DFT results

At the DFT-r2SCAN level, Sc substituting for Ti in TiVMo2O6 (space group R3) (1 in 4) (remark: doubtful: the cells may differ in a second way, such as a distortion that only some of them made, so their differences needn't come from the stated change) shows a density of states N(E) averaged over approximately E_F ± 0.4 eV of 0.158 states/eV per atom and a spin polarisation of the electronic states near the Fermi level of -12.06 %.